Calculated properties

HSE06 hybrid DFT run on trigonal Sc4Ga2CN (P-3m1), neutral N_Sc (next to 3 C), 32-atom cell, μi = μi(pure element) (remark: doubtful: it includes the strain energy of another functional's geometry) finished: ΔEf = 6.70 eV
r2SCAN meta-GGA run on tetragonal PdZn8 (I4/mmm), neutral Vac_Zn (next to 2 Pd and 10 Zn), zinc-rich, 27 atoms/cell finished: ΔEf = 0.32 eV